DFT results

Q: What does DFT-PBEsol give for neutral Sb$_{In}$ (site 6 of 7) in GaIn$_{7}$AsSb$_{7}$ in P1, #1 (supercell size: 32 atoms)?
A: The mean outward relaxation of the nearest neighbours around the defect is 0.112 Å and the greatest distance moved by any host atom is 0.169 Å.

Q: What does DFT (LDA) give for neutral V$_{Al}$ (site 4 of 4) in Al$_{9}$Nb$_{2}$Ti in C2/m, #12 (supercell size: 24 atoms)?
A: The mean outward relaxation of the nearest neighbours around the defect is -0.021 Å and the greatest distance moved by any host atom is 0.077 Å.

Task: estimate the DFT-PBE result for a neutral Ni-on-Zr antisite in AuBe5-type ZrNi5 in F-43m (24-atom cell).
Answer: mean outward relaxation of the nearest neighbours around the defect -0.040 Å and greatest distance moved by any host atom 0.065 Å

Task: estimate the DFT-PBEsol result for neutral V$_{Al}$ in AlScO$_{3}$ in R3c, #161 (supercell size: 40 atoms).
Answer: mean outward relaxation of the nearest neighbours around the defect 0.165 Å and greatest distance moved by any host atom 0.285 Å

Task: estimate the DFT-r2SCAN result for a neutral P vacancy (site 3 of 3) in TaNb3AsP3 in Cm (24-atom cell).
Answer: mean outward relaxation of the nearest neighbours around the defect 0.024 Å and greatest distance moved by any host atom 0.051 Å

Task: estimate the DFT-PBEsol result for neutral V$_{O}$ (10-fold site) in ZrNbO$_{4}$ in P-4m2, #115 (supercell size: 24 atoms).
Answer: mean outward relaxation of the nearest neighbours around the defect -0.070 Å and greatest distance moved by any host atom 0.209 Å

Task: estimate the PBE+D3(BJ) result for neutral V$_{S}$ (site 2 of 2) in SnSSe in P3m1, #156 (supercell size: 24 atoms).
Answer: mean outward relaxation of the nearest neighbours around the defect 0.024 Å and greatest distance moved by any host atom 0.694 Å

Q: What does DFT-r2SCAN give for neutral V$_{Ta}$ (site 1 of 2) in Ta$_{2}$LiKO$_{6}$ in R3, #146 (supercell size: 30 atoms)?
A: The mean outward relaxation of the nearest neighbours around the defect is 0.366 Å and the greatest distance moved by any host atom is 0.921 Å.

Q: What does DFT-PBE give for a neutral Ga vacancy (site 1 of 2) in In3Ga2AlN6 in Cm (36-atom cell)?
A: The mean outward relaxation of the nearest neighbours around the defect is 0.292 Å and the greatest distance moved by any host atom is 0.310 Å.

Task: estimate the DFT-PBEsol result for a neutral Pd-on-Ru antisite in RuPdSi4 in R-3m (24-atom cell).
Answer: mean outward relaxation of the nearest neighbours around the defect 0.043 Å and greatest distance moved by any host atom 0.046 Å

Task: estimate the DFT-PBEsol result for neutral V$_{Sn}$ (site 3 of 3) in Sn$_{3}$ZrHf$_{2}$N$_{8}$ in P1, #1 (supercell size: 28 atoms).
Answer: mean outward relaxation of the nearest neighbours around the defect 0.408 Å and greatest distance moved by any host atom 0.894 Å

Q: What does DFT-PBE give for neutral Sn$_{Ge}$ in SnCd$_{2}$GeO$_{6}$ in R3, #146 (supercell size: 40 atoms)?
A: The mean outward relaxation of the nearest neighbours around the defect is 0.134 Å and the greatest distance moved by any host atom is 0.175 Å.

Task: estimate the DFT-PBE result for neutral Ge$_{Ir}$ in NiPd$_{2}$IrGe$_{2}$ in P-4m2, #115 (supercell size: 24 atoms).
Answer: mean outward relaxation of the nearest neighbours around the defect 0.046 Å and greatest distance moved by any host atom 0.235 Å

Q: What does DFT-PBE give for a neutral Ta-on-Nb antisite in TaNbO5 in P21/m (28-atom cell)?
A: The mean outward relaxation of the nearest neighbours around the defect is -0.003 Å and the greatest distance moved by any host atom is 0.042 Å.

Task: estimate the DFT-PBE result for neutral V$_{S}$ (site 1 of 5) in Zn$_{5}$CdS$_{5}$Se in P3m1, #156 (supercell size: 36 atoms).
Answer: mean outward relaxation of the nearest neighbours around the defect -0.056 Å and greatest distance moved by any host atom 0.744 Å

Q: What does r2SCAN+D3(BJ) give for neutral V$_{Mo}$ (site 3 of 3) in Mo$_{3}$WS$_{2}$Se$_{6}$ in Cm, #8 (supercell size: 24 atoms)?
A: The mean outward relaxation of the nearest neighbours around the defect is 0.016 Å and the greatest distance moved by any host atom is 0.519 Å.

Task: estimate the PBE+D3(BJ) result for neutral S$_{Pt}$ in PtS$_{2}$ in P-3m1, #164 (supercell size: 27 atoms).
Answer: mean outward relaxation of the nearest neighbours around the defect 0.090 Å and greatest distance moved by any host atom 0.097 Å

Q: What does DFT-r2SCAN give for neutral Hg$_{Se}$ (next to 4 Hg) in Hg$_{2}$Cd$_{3}$S$_{3}$Se$_{2}$ in R3m, #160 (supercell size: 40 atoms)?
A: The mean outward relaxation of the nearest neighbours around the defect is 0.138 Å and the greatest distance moved by any host atom is 0.557 Å.

Task: estimate the PBE+D3(BJ) result for a neutral Se vacancy (site 1 of 2) in Al4TeSe2S in P3m1 (32-atom cell).
Answer: mean outward relaxation of the nearest neighbours around the defect -0.225 Å and greatest distance moved by any host atom 0.232 Å

Q: What does DFT-r2SCAN give for neutral V$_{Hf}$ in Hf$_{3}$N$_{4}$ in I-43d, #220 (supercell size: 28 atoms)?
A: The mean outward relaxation of the nearest neighbours around the defect is 0.360 Å and the greatest distance moved by any host atom is 0.561 Å.

Q: What does DFT-PBEsol give for neutral V$_{O}$ (3-fold site) in Nb$_{2}$LiNaO$_{6}$ in R3, #146 (supercell size: 40 atoms)?
A: The mean outward relaxation of the nearest neighbours around the defect is 0.106 Å and the greatest distance moved by any host atom is 0.199 Å.

Q: What does rev-vdW-DF2 give for neutral V$_{Se}$ in SnGe$_{2}$SeTe$_{2}$ in P3m1, #156 (supercell size: 24 atoms)?
A: The mean outward relaxation of the nearest neighbours around the defect is -0.122 Å and the greatest distance moved by any host atom is 0.208 Å.

Task: estimate the DFT-PBE result for neutral Si$_{Ge}$ (next to 1 Ge and 3 Si) in GeSi$_{2}$ in P-1, #2 (supercell size: 24 atoms).
Answer: mean outward relaxation of the nearest neighbours around the defect -0.037 Å and greatest distance moved by any host atom 0.043 Å

Q: What does DFT-PBEsol give for neutral V$_{Sn}$ in cubic perovskite SnPbO$_{3}$ (supercell size: 40 atoms)?
A: The mean outward relaxation of the nearest neighbours around the defect is 0.033 Å and the greatest distance moved by any host atom is 0.440 Å.

Task: estimate the DFT-PBE result for neutral V$_{C}$ (site 6 of 6) in TaSiC$_{2}$ in P3m1, #156 (supercell size: 36 atoms).
Answer: mean outward relaxation of the nearest neighbours around the defect 0.022 Å and greatest distance moved by any host atom 0.586 Å

Task: estimate the DFT-PBE result for neutral V$_{Al}$ in Al$_{6}$Zr$_{10}$O in P-31m, #162 (supercell size: 34 atoms).
Answer: mean outward relaxation of the nearest neighbours around the defect -0.051 Å and greatest distance moved by any host atom 0.274 Å

Q: What does rev-vdW-DF2 give for neutral Se$_{Te}$ in MoWSe$_{2}$Te$_{2}$ in P-6m2, #187 (supercell size: 24 atoms)?
A: The mean outward relaxation of the nearest neighbours around the defect is -0.040 Å and the greatest distance moved by any host atom is 0.042 Å.

Task: estimate the DFT-r2SCAN result for a neutral Ta vacancy (site 1 of 3) in ZrTa2C3 in P2/m (24-atom cell).
Answer: mean outward relaxation of the nearest neighbours around the defect 0.108 Å and greatest distance moved by any host atom 0.159 Å

Q: What does DFT-PBEsol give for neutral In on the Al site in indium gallium aluminum nitride (In2GaAlN4) in I-4 (32-atom simulation cell, +1.5% equibiaxial strain parallel to (001))?
A: The mean outward relaxation of the nearest neighbours around the defect is 0.207 Å and the greatest distance moved by any host atom is 0.211 Å.

Q: What does DFT-PBEsol give for neutral V$_{P}$ in GaPO$_{4}$ in I-4, #82 (supercell size: 30 atoms)?
A: The mean outward relaxation of the nearest neighbours around the defect is -0.207 Å and the greatest distance moved by any host atom is 0.930 Å.

Q: What does DFT-PBE give for a neutral Ni vacancy in PdNiAs in P31m (27-atom cell)?
A: The mean outward relaxation of the nearest neighbours around the defect is -0.024 Å and the greatest distance moved by any host atom is 0.057 Å.

Q: What does DFT-PBEsol give for neutral V$_{Al}$ in ordered Sc$_{0.75}$Al$_{0.25}$N in R-3m, #166 (supercell size: 32 atoms)?
A: The mean outward relaxation of the nearest neighbours around the defect is 0.120 Å and the greatest distance moved by any host atom is 0.122 Å.